First-principles data

| compound | case | theory | remark | result |
|---|---|---|---|---|
| Ta(110) with 0.8 Cl per nm² on its terrace | etch step *TaO + *Cl → TaOCl(g) (the Ta is an adatom, and takes Cl from the terrace), 1.23 nm² cell | r2SCAN+rVV10 | - | Ta-Cl distance at the transition state (a bond that the reaction forms) 3.28 Å; Ta-Cl distance at the transition state (a bond that the reaction breaks, shorter of two) 2.52 Å; Ta-Cl distance at the transition state (a bond that the reaction breaks, longer of two) 3.45 Å; lower bound on the transition state's imaginary frequency 92 cm-1 |
| O-covered InP(110) at a coverage of 0.7 O atoms/nm², starting from the clean surface | removal of one surface atom as PO(g), A = 1.47 nm² per surface cell | HSE06//r2SCAN+rVV10 | not checked against measurements; an upper bound; this coverage is unstable against its neighbours, or a lower structure was missed | removal energy (at the easiest site found, with any ligands taken from the surface) 3.14 eV |